First-principles data

- barium lanthanum gold selenide BaLaAuSe3 (space group P2_1/m, monoclinic): r2SCAN+rVV10 conduction-band density-of-states effective mass 0.56 m_e, electron effective density of states (Nc) at 300 K 1.1e+19 cm^-3, energy distance from the lowest conduction band to the next 0.10 eV, m_h* 1.0 m_e, m*_DOS,h 2.8 m_e, VB effective density of states at 300 K 1.2e+20 cm^-3
- rhombohedral boron nitride: r2SCAN+rVV10 conduction-band density-of-states effective mass 1.6 m_e, electron effective density of states (Nc) at 300 K 5.1e+19 cm^-3, m_h* 0.94 m_e, m*_DOS,h 6.1 m_e, VB effective density of states at 300 K 3.8e+20 cm^-3
- nickel manganese chromium sulfide NiMn3Cr8S16 (space group R3m, rhombohedral): r2SCAN conduction-band density-of-states effective mass 6.5 m_e, electron effective density of states (Nc) at 300 K 4.1e+20 cm^-3, spacing of the two lowest conduction bands in the spin channel of the CBM 0.04 eV, E_CBM(opposite spin) − E_CBM 0.78 eV, m_h* 3.3 m_e, m*_DOS,h 3.8 m_e
- thallium silver calcium chloride Tl2AgCaCl5 (space group Cmc2_1, orthorhombic): r2SCAN+rVV10 conduction-band density-of-states effective mass 1.6 m_e, electron effective density of states (Nc) at 300 K 5.3e+19 cm^-3, energy distance from the lowest conduction band to the next 0.53 eV, m_h* 3.2 m_e, m*_DOS,h 6.1 m_e, VB effective density of states at 300 K 3.8e+20 cm^-3
- PdSe6Br2 (space group P-1, triclinic): r2SCAN+rVV10 conduction-band density-of-states effective mass 3.7 m_e, electron effective density of states (Nc) at 300 K 1.8e+20 cm^-3, energy distance from the lowest conduction band to the next 0.63 eV, m_h* 1.3 m_e, m*_DOS,h 1.5 m_e, VB effective density of states at 300 K 4.8e+19 cm^-3
- bismuth magnesium iridium oxide BiMgIrO6 (space group P-31c, trigonal): r2SCAN conduction-band density-of-states effective mass 5.5 m_e, electron effective density of states (Nc) at 300 K 3.3e+20 cm^-3, spacing of the two lowest conduction bands in the spin channel of the CBM 0.10 eV, m_h* 5.2 m_e, m*_DOS,h 9.2 m_e, VB effective density of states at 300 K 7e+20 cm^-3
- cadmium indium plutonium chloride CdInPuCl6 (space group P-31c, trigonal): r2SCAN+rVV10 conduction-band density-of-states effective mass 15 m_e, electron effective density of states (Nc) at 300 K 1.4e+21 cm^-3, spacing of the two lowest conduction bands in the spin channel of the CBM 0.00 eV, E_CBM(opposite spin) − E_CBM 1.48 eV, m*_DOS,h 21 m_e, VB effective density of states at 300 K 2.5e+21 cm^-3
- strontium platinum oxide Sr2PtO3 (space group Immm, orthorhombic): r2SCAN conduction-band density-of-states effective mass 3.4 m_e, electron effective density of states (Nc) at 300 K 1.6e+20 cm^-3, energy distance from the lowest conduction band to the next 2.24 eV, m_h* 1.6 m_e, m*_DOS,h 5.1 m_e, VB effective density of states at 300 K 2.9e+20 cm^-3
- cesium lithium manganese sulfide Cs2LiMnS4 (space group Fddd, orthorhombic): r2SCAN+rVV10 conduction-band density-of-states effective mass 7.3 m_e, electron effective density of states (Nc) at 300 K 4.9e+20 cm^-3, spacing of the two lowest conduction bands in the spin channel of the CBM 0.00 eV, m_h* 8.9 m_e, m*_DOS,h 6.9 m_e, VB effective density of states at 300 K 4.6e+20 cm^-3
- C10H13NO3 (space group P-1): r2SCAN+rVV10 conduction-band density-of-states effective mass 10 m_e, electron effective density of states (Nc) at 300 K 8.1e+20 cm^-3, energy distance from the lowest conduction band to the next 0.07 eV, m_h* 7.6 m_e, m*_DOS,h 6.0 m_e, VB effective density of states at 300 K 3.7e+20 cm^-3
- C10H10ClN3O2S (space group P-1, triclinic): r2SCAN+rVV10 conduction-band density-of-states effective mass 6.8 m_e, electron effective density of states (Nc) at 300 K 4.5e+20 cm^-3, energy distance from the lowest conduction band to the next 0.05 eV, m_h* 4.9 m_e, m*_DOS,h 5.4 m_e, VB effective density of states at 300 K 3.1e+20 cm^-3
- LaScO2Se (space group Cmcm, orthorhombic): r2SCAN conduction-band density-of-states effective mass 2.7 m_e, electron effective density of states (Nc) at 300 K 1.1e+20 cm^-3, energy distance from the lowest conduction band to the next 0.02 eV, m_h* 0.75 m_e, m*_DOS,h 3.9 m_e, VB effective density of states at 300 K 1.9e+20 cm^-3
- lithium molybdenum oxide LiMoO2 (space group R-3m, rhombohedral): r2SCAN+U conduction-band density-of-states effective mass 3.8 m_e, electron effective density of states (Nc) at 300 K 1.9e+20 cm^-3, spacing of the two lowest conduction bands in the spin channel of the CBM 0.03 eV, m_h* 3.0 m_e, m*_DOS,h 4.7 m_e, VB effective density of states at 300 K 2.5e+20 cm^-3
- lanthanum oxide nitrate (space group Pmmn, orthorhombic): r2SCAN conduction-band density-of-states effective mass 7.3 m_e, electron effective density of states (Nc) at 300 K 5e+20 cm^-3, energy distance from the lowest conduction band to the next 0.64 eV, m_h* 2.2 m_e, m*_DOS,h 3.7 m_e, VB effective density of states at 300 K 1.8e+20 cm^-3
- zinc iron fluoride ZnFeF4 (space group Cmmm, orthorhombic): r2SCAN+U conduction-band density-of-states effective mass 0.49 m_e, electron effective density of states (Nc) at 300 K 8.6e+18 cm^-3, spacing of the two lowest conduction bands in the spin channel of the CBM 1.36 eV, m_h* 23 m_e, m*_DOS,h 22 m_e, VB effective density of states at 300 K 2.6e+21 cm^-3
- TlMnScTe3 (space group Cmcm): r2SCAN+rVV10 conduction-band density-of-states effective mass 4.9 m_e, electron effective density of states (Nc) at 300 K 2.7e+20 cm^-3, spacing of the two lowest conduction bands in the spin channel of the CBM 0.00 eV, m_h* 0.64 m_e, m*_DOS,h 1.6 m_e, VB effective density of states at 300 K 5.2e+19 cm^-3
- barium strontium thorium selenide Ba2SrThSe7 (space group Imm2, orthorhombic): r2SCAN+rVV10 conduction-band density-of-states effective mass 1.8 m_e, electron effective density of states (Nc) at 300 K 5.9e+19 cm^-3, energy distance from the lowest conduction band to the next 0.94 eV, m_h* 1.2 m_e, m*_DOS,h 2.2 m_e, VB effective density of states at 300 K 8.3e+19 cm^-3
- calcium nickel iridium oxide Ca2NiIrO6 (space group P2_1/c, monoclinic): r2SCAN+U conduction-band density-of-states effective mass 8.5 m_e, electron effective density of states (Nc) at 300 K 6.3e+20 cm^-3, spacing of the two lowest conduction bands in the spin channel of the CBM 0.02 eV, m_h* 3.5 m_e, m*_DOS,h 3.5 m_e, VB effective density of states at 300 K 1.6e+20 cm^-3
- cobalt titanium oxide Co3TiO8 (space group P6_3mc, hexagonal): r2SCAN+U conduction-band density-of-states effective mass 19 m_e, electron effective density of states (Nc) at 300 K 2.1e+21 cm^-3, spacing of the two lowest conduction bands in the spin channel of the CBM 0.00 eV, m_h* 18 m_e, m*_DOS,h 22 m_e, VB effective density of states at 300 K 2.7e+21 cm^-3
- sodium iron titanium telluride NaFeTiTe3 (space group P-1, triclinic): r2SCAN conduction-band density-of-states effective mass 2.5 m_e, electron effective density of states (Nc) at 300 K 1e+20 cm^-3, spacing of the two lowest conduction bands in the spin channel of the CBM 0.02 eV, m_h* 1.2 m_e, m*_DOS,h 3.7 m_e, VB effective density of states at 300 K 1.8e+20 cm^-3
- GaCrTi3Se8 (space group R3m): r2SCAN conduction-band density-of-states effective mass 0.97 m_e, electron effective density of states (Nc) at 300 K 2.4e+19 cm^-3, spacing of the two lowest conduction bands in the spin channel of the CBM 0.18 eV, m_h* 6.9 m_e, m*_DOS,h 8.1 m_e, VB effective density of states at 300 K 5.8e+20 cm^-3
- C34H38N4O2 (space group P-1, triclinic): r2SCAN+rVV10 conduction-band density-of-states effective mass 6.6 m_e, electron effective density of states (Nc) at 300 K 4.2e+20 cm^-3, energy distance from the lowest conduction band to the next 1.04 eV, m_h* 6.1 m_e, m*_DOS,h 9.1 m_e, VB effective density of states at 300 K 6.9e+20 cm^-3
- Cd2UOsO8 (space group Cmmm): r2SCAN conduction-band density-of-states effective mass 4.4 m_e, electron effective density of states (Nc) at 300 K 2.3e+20 cm^-3, energy distance from the lowest conduction band to the next 0.15 eV, m_h* 2.2 m_e, m*_DOS,h 3.2 m_e, VB effective density of states at 300 K 1.5e+20 cm^-3
- rubidium tin arsenide Rb2SnAs2 (space group Ibam, orthorhombic): r2SCAN+rVV10 conduction-band density-of-states effective mass 0.23 m_e, electron effective density of states (Nc) at 300 K 2.8e+18 cm^-3, energy distance from the lowest conduction band to the next 0.63 eV, m_h* 1.3 m_e, m*_DOS,h 1.4 m_e, VB effective density of states at 300 K 4.3e+19 cm^-3